Computed values

AgTi<sub>2</sub> (I4/mmm, #139), Pb<sub>Ag</sub> defect, sublattice concentration 1/9 | PET-OMat-S (machine-learned potential) | substitution energy: 0.17 eV